Formula & Symmetry & Case & Method & Remark & Result & experiment \\
\hline
ordered GeS0.25Te0.75 & Pm & - & DFT-LDA & - & atomic volume 24.6 Å3/atom & - \\
AlIn2Sc2N5 & Imm2 & (010) facet, 6.8-Å-thick slab & DFT (PBE) & - & VBM depth below vacuum 4.09 eV & - \\
FeOCl & Pmmn & isolated sheet, 1 ML & optB88-vdW & not the ground state & energy of cleavage 0.31 J m⁻² & - \\
ordered In0.8Ga0.2As & R3m & - & DFT (PBEsol) & - & G_H 27.91 GPa; VRH-averaged elastic modulus E 72.04 GPa; second-order elastic constant C11 98.87 GPa; second-order elastic constant C12 38.81 GPa; second-order elastic constant C13 32.88 GPa; second-order elastic constant C33 109.4 GPa & - \\
InSb & - & (110) film, about 9 Å thick, with P for the outermost Sb & DFT-LDA & - & EA 4.54 eV & - \\
CV2 & Pbcn & (010) facet, 5.7-Å-thick slab & DFT (PBEsol) & - & ⟨d_NN⟩ 1.941 Å; slab thickness d between the centres of the outermost atoms 4.125 Å; shortest interatomic distance 1.910 Å & - \\
thortveitite-type Sc2Si2O7 & - & (110) facet, 15.1-Å-thick slab & AM05 & - & EA 2.86 eV & - \\
PbTe & Fm-3m & - & DFT-LDA & - & a-axis lattice constant 6.380 Å; crystal density 8.562 g cm⁻³; ⟨d_NN⟩ 3.190 Å; shortest interatomic distance 3.190 Å & a = 6.452 Å (cubic, 298 K), density 8.2 g/cm³ (rock salt, 300 K) \\